First-principles data

the reaction Si2H6* → SiH3SiH2* + H* on Si-terminated CoSi2(111) precovered with 16.1 Si per nm² (1.12 nm² cell) was studied in r2SCAN+rVV10//rev-vdW-DF2 (remark: the same calculation in rev-vdW-DF2 missed its lab check on clean surfaces' barriers; the clean surface's value is doubtful; it binds differently on the clean surface), where its ΔETS relative to the clean surface (gas-phase reference for both) equals 0.90 eV.
Within r2SCAN-D4//ωB97M-V, the gas-phase reaction HfCpEt3 → HfCpHEt2 + C2H4 (remark: not checked against measurements; the saddle lies below the separated products) is found to have a ΔH‡ (298 K), one step of 105.4 kJ/mol.
Within r2SCAN meta-GGA, a near-interface As dangling bond back-bonded to one Al, one Ga and one In in Al2O3/As-terminated In0.5Ga0.5As(001) (bottom As-terminated (001) In0.5Ga0.5As/Al2O3 interface #2, site 0.8 Å into In0.5Ga0.5As) (remark: one site in one model; a metastable level in HSE06; the carrier is trapped on other atoms nearby; the same calculation in HSE06 failed its lab check on Si and SiC) is found to have an ε(0/-1) − E_VBM, In0.5Ga0.5As of 0.06 eV.
Within r2SCAN meta-GGA, a Zn atom (bonded to 4 O; 3.73 Å from the defect) at an O vacancy holding one H (charge -1; as H on metal; the missing O was bonded to 3 In; nearest metals In at 2.0 Å, In at 2.0 Å, In at 2.2 Å, In at 3.3 Å and In at 3.8 Å) in amorphous In-Zn mixed oxide with a molar In-to-Zn ratio of 2:1 (remark: not checked against measurements; a learned potential made the glass; the structure isn't a minimum in HSE06; it may ionize in a larger cell; metals trap two of the electrons, and in HSE06 such forms are almost never as stable as charge +1; includes a lasting rearrangement of the glass; without the cell's charged background, about 0.2 eV higher per unit of positive charge; with the core hole its sign may differ) is found to have an initial-state contribution to the Zn 1s binding energy shift from the average over Zn atoms in the defect-free film of -0.09 eV and a Zn 1s BE shift (initial state only, same atom, defective minus pristine) of -0.02 eV.
the reaction Ir(C2H4)2Cp(g) + AlCl3(g) + 2 H2(g) → IrAl(s) + CpH(g) + 2 C2H4(g) + 3 HCl(g) was studied in optB88-vdW//rev-vdW-DF2 (remark: this method missed its lab check, putting depositions too far uphill), where its reaction energy (electronic) equals 1.24 eV, its reaction free energy at 200 °C with each gas at 1 bar equals -0.30 eV, its reaction free energy at 300 °C with each gas at 1 bar equals -0.62 eV and its reaction free energy at 400 °C with each gas at 1 bar equals -0.93 eV.
Br2 on the bare p(2×2)-reconstructed Si(100) surface with buckled dimers (coverage 0.85 per nm², reacted: split into 2 × Br (on Si), 1 Br-Br bond opened) was studied in rev-vdW-DF2//r2SCAN+rVV10 (remark: the same calculation in r2SCAN+rVV10 missed its lab check), where its reaction energy for chemisorption from the gas, with reaction at the surface (negative = exothermic) equals -4.51 eV.
the reaction cyclo[CH(SiH)CHCHCHCH]* → cyclo[CH(Si)CHCHCHCH]* + H* on Si-terminated C49-TiSi2(021) (axes a < c < b) was studied in optB88-vdW//rev-vdW-DF2 (remark: not checked against measurements), where its reaction energy relative to isolated adsorbed species, without coadsorbate interactions equals -0.04 eV.
Within rev-vdW-DF2, rutile ZnF2 [P4_2/mnm] is found to have an energy difference E(Pbcn) − E(this phase) of 0.002 eV atom⁻¹.
a 5-layer stack of MoS2 in AbA BcB CaC AcA BaB stacking (atomic planes listed from the bottom, A/B/C for anions and a/b/c for cations) was studied in rev-vdW-DF2 with spin-orbit coupling (remark: not checked against measurements), where its calculated VBM–CBM gap equals 0.9 eV.
Within rev-vdW-DF2, AlF2 adsorbed on Rh(211) (remark: this method missed its lab check) is found to have an E_f [reference phases: Al(s), HF(g), H2(g)] of -4.49 eV.
Within r2SCAN+rVV10, the reaction Mo(CO)6 → Mo(CO)5* + CO at a full inhibitor layer of HCOOH (bound by HCOOH + NH2* → CHO2* + NH3; 4.3 per nm²) on amorphous Si3N4 surface with 4.3 NH2 nm⁻² and 4.3 NH nm⁻² (1.16 nm² supercell) (remark: an unconfirmed saddle; one patch of a glass that a learned potential made; the slab has a lower form) is found to have a reacting Mo-N distance at the transition state of 2.95 Å and a reacting Mo-C distance at the transition state of 2.87 Å.
Within HSE06 hybrid DFT, free-standing 2H-WSe2 monolayer containing Co_W beside V_Se (remark: such values missed their lab check) is found to have a (0/+1) defect level above the top of the valence band of 0.29 eV, a (0/+1) defect level below the bottom of the conduction band of 1.79 eV, a vacuum-aligned ε(+1/0) of -5.18 eV, a (−1/0) defect level above the top of the valence band of 1.23 eV, a (−1/0) defect level below the bottom of the conduction band of 0.84 eV and a vacuum-aligned ε(0/-1) of -4.24 eV.
A Hf substitutional on Cu in Al2 Cu1 [I4/mcm] (chemical potentials bounded by the elemental phases or spontaneous vacancy formation, competing compounds not considered) was studied in PBEsol on r2SCAN geometries (remark: not checked against measurements), where its solution energy of Hf under Cu-rich conditions, relative to bulk Hf equals 1.94 eV and its solution energy of Hf under Al-rich conditions, relative to bulk Hf equals 1.41 eV.
Within HSE06 on r2SCAN+rVV10 geometries, wurtzite AlN alloyed with Cr at 4.17% of the cation sites (fully relaxed, one Al46Cr2N48 SQS, lowest unconstrained polarization switching pathway found for 48 f.u.) (remark: not checked against measurements) is found to have a switching barrier Eb of 92.0 meV per formula unit.
Within HSE06 hybrid DFT, interstitial O in bixbyite In2O3 [Ia-3] (charge +1, spin 1/2, about C1 symmetry, nucleus: In with 6 O at 2.16 to 2.23 Å, 4.69 Å from the atom with the most spin) is found to have an e²Qq/h of ¹¹⁵In of 149 MHz, a nuclear quadrupole coupling asymmetry η of 0.30 and a Voronoi atomic spin population ρ of 0.000 electrons.
Within r2SCAN meta-GGA, a free-standing (111) slab, 1.78 nm thick, of Ir [Fm-3m] (8-atomic-layer slab, ordered H adsorption on the top side at a coverage of 7.8 × 10¹⁴ atoms/cm²) is found to have an adsorbate height h_H measured from the film's topmost atom of 1.59 Å and a d_min(H_ads–Ir) of 1.59 Å.
Within transition-state theory on RPBE//r2SCAN+rVV10, the etch step (*O)2SiF2 + SF4(g) → (*O)SiF3 + *OSF3 (SF4 breaking the Si-O back bond; once the site has reacted with 1 HF) on α-cristobalite SiO2(101) surface with 4.9 single silanols/nm² (1.63 nm² surface cell) (remark: r2SCAN+rVV10 missed its lab check on barriers) is found to have a log10 of the forward rate per vacant site (s⁻¹) from the gas at a reactant partial pressure of 1 Torr and 25 °C of -31.7, a log10 of the forward rate per vacant site (s⁻¹) from the gas at a reactant partial pressure of 1 Torr and 250 °C of -18.2 and a log10 of the forward rate per vacant site (s⁻¹) from the gas at a reactant partial pressure of 1 Torr and 600 °C of -10.9.
the gas-phase dissociation SiBrI → SiBr + I was studied in ωB97M-V//ωB97X-D3(BJ) (remark: not checked against measurements), where its BDE(0 K) equals 2.88 eV.
Within r2SCAN+rVV10 on rev-vdW-DF2 geometries, an ordered monolayer of the phosphonic acid C4H11O3P (R-PO(OH)2 → RPO3H* + ½ H2, R = butyl) on pristine Cu(111) (molecules packed at 3.64 per nm², 1 to a cell) (remark: this kind of calculation missed its lab check; such changes were mostly too negative) is found to have a ΔΦ of -1.07 eV.
Ge-O bond breaking by H2O in the water-solvated Ge(OH)3-OGe(OH)3 cluster model of GeO2 (+3 explicit H2O, pure H2O, associative) was studied in LC-ωPBE-D3(BJ)/SMD//B3LYP-D4 (remark: this method missed its lab check), where its complexation free energy at 25 °C (reactant complex minus separated reactants) equals 4.7 kJ/mol, its ΔG for forming the first intermediate, an adduct, from the separate reactants at 25 °C equals 35.4 kJ/mol, its ΔG(separated reactants → adduct Int2) at 25 °C equals 52.1 kJ/mol, its relative free energy ΔG of the adduct INT3 at 25 °C with the separated reactants as reference equals 33.8 kJ/mol, its relative Gibbs energy of TS4 (Ge-O bond breaking, 25 °C, separated reactants set to zero) equals 37.0 kJ/mol and its Gibbs energy ΔG of the post-reactive complex relative to the reactants at infinite separation (25 °C) equals 12.8 kJ/mol.
The reaction Hf* + 4 F* + CH3COOH(g) → Hf vacancy + HfF3(CH3COO)(g) + HF(g) at a top Hf atom (originally bonded to 6 F) on HfF4 (100) surface (1.52 nm² surface cell) was studied in ωB97M-V//r2SCAN+rVV10 (remark: r2SCAN+rVV10 missed its lab check on which materials etch), where its ΔE_rxn per atom removed (overall reaction) equals 3.72 eV.
Within ωB97M-V/C-PCM//B3LYP-D4, the aqueous oxidation of the Si-Si bond of Si(OSiH3)(SiH3)(OH)-SiH3 (a cluster model of silicon with oxygen) by H2O2 (3 extra explicit H2O, [etchant] = 1 M, multistep oxidation pathway) (remark: this method missed its lab check) is found to have a complexation free energy at 25 °C (reactant complex minus separated reactants) of 27.2 kJ/mol, a ΔG_TS1 vs. isolated reactants (Si–O bond making plus 3 H transfers, T = 25 °C) of 81.3 kJ/mol, a Gibbs energy of the addition intermediate at 25 °C measured from the isolated reactants of 64.3 kJ/mol, a G_rel of TS2 (Si–O formation, Si–Si and O–O scission, 3 × H transfer, 25 °C, zero at isolated reactants) of 98.5 kJ/mol and a Gibbs energy ΔG of the post-reactive complex relative to the reactants at infinite separation (25 °C) of -528.8 kJ/mol.
the cleavage of the Si–N bond in the silicon nitride model cluster Si(NH2)2(OH)-NHSiH3 by aqueous OH⁻ in the presence of N(CH3)4⁺ (3 additional explicit water molecules, 1 M preassociated etchant, associative pathway) was studied in ωB97M-V/SMD//B3LYP-D4 (remark: this method missed its lab check), where its Gibbs energy ΔG of the post-reactive complex relative to the reactants at infinite separation (25 °C) equals -29.9 kJ/mol.
the aqueous conversion of [Co(HO2)3(H2O)3]⁻ (octahedral, quartet, ligand bound by 3 O, protonated at O ×3) to [Co(HO2)3(H2O)]⁻ (tetrahedral, quartet, ligand bound by 3 O, protonated at O ×3) (balanced by liquid water; ligand, in any protonation state: peroxide) was studied in LC-ωPBE-D3(BJ)/SMD//B3LYP-D4 with no outer waters (remark: not checked against measurements), where its ΔG° at 25 °C equals -30.1 kJ/mol.
a short-circuited capacitor of tetragonal P4mm KNbO3(001) with TiN(001) electrodes (17 cation planes thick, ending in NbO2, rock-salt TiN strained to fit the film, abrupt single-domain model, planes counted from the interface that the polarization points away from) was studied in r2SCAN+rVV10 (remark: not checked against measurements; the electrode is strained by up to 6.0%), where its avg. cation Bader charge, cation plane no. 13 equals 2.84 e, its avg. cation Bader charge, cation plane no. 14 equals 0.83 e, its avg. cation Bader charge, cation plane no. 15 equals 2.82 e, its avg. cation Bader charge, cation plane no. 16 equals 0.83 e and its avg. cation Bader charge, cation plane no. 17 equals 2.44 e.
the aqueous equilibrium [Sc(H2O)7]³⁺ ⇌ [Sc(OH)(H2O)5]²⁺ + H2O + H⁺ was studied in ωB97M-V/C-PCM//B3LYP-D4 with no outer waters and a literature proton hydration energy (remark: the same calculation in ωB97M-V/SMD missed its lab check), where its negative base-10 logarithm of the acid dissociation constant at 25 °C equals -9.4.
Within B2GP-PLYP-D3(BJ)//ωB97X-D3(BJ), the gas-phase dissociative electron attachment e⁻ + IrCp → Ir + Cp⁻ (remark: not checked against measurements; includes a large, rough spin-orbit shift) is found to have a thermodynamic threshold (T = 0 K) of 1.25 eV.
antipolar orthorhombic Hf0.5Zr0.5O2 (space group Pbca) with substitutional aluminum at 6.25% of cation sites, charge-compensating vacancies at 1.56% of O sites and uncompensated vacancies at another 3.12% of O sites (cell and ions relaxed to zero stress, single Hf15Zr15Al2O61 SQS cell) was studied in DFT-LDA (remark: not checked against measurements), where its calculated VBM–CBM gap (counting any defect levels) equals 1.1 eV.
Within DFT (PBEsol), diffusion of gallium along a Σ7 (321)[-111] symmetrical tilt grain boundary in face-centered cubic gold (remark: the same calculation in r2SCAN missed its lab check) is found to have a segregation energy referenced to the solute's lowest-energy site in bulk Au (negative values favor segregation) of -0.57 eV.
[Al(C6H5O7)(H2O)3](aq) (octahedral, singlet, ligand bound by 1 alcohol O and 2 carboxyl O, protonated at carboxyl O; ligand, in any protonation state: citrate) was studied in B3LYP-D4/C-PCM with 12 explicit outer waters, where its mean bond length from Al to the ligand's alcohol O equals 1.863 Å, its mean length of the Al–O bonds to the ligand's carboxyl donors equals 1.914 Å, its average Al–Ow bond distance equals 1.915 Å, its number of H-bonds donated by the solute to the outer waters equals 7 and its nHB accepted from outer-shell waters equals 7.
An interstitial Ni atom in diamond-cubic Ge [Fd-3m] (at the chemical-potential limit giving the lowest formation energy, Δμ(Ni) = -0.52 eV (elemental reference)) was studied in r2SCAN with HSE06 band edges (remark: an unsure finite-size correction; a lower state may be missing; the defect may not keep this charge in a larger cell; not checked against measurements), where its formation energy at the VBM for charge state +3 equals 2.98 eV, its formation energy at the VBM for charge state +2 equals 2.23 eV and its formation energy at the VBM for charge state +1 equals 2.09 eV.
Within HSE06 hybrid DFT, (N2)_i in a-InGaZnO4 (3 K/ps quench) (averaged over sites adjacent to voids, EF at the CBM, relative to N2 gas) (remark: a learned potential made the glass; not checked against measurements; without dispersion) is found to have a formation energy in charge state 0 of 1.38 eV.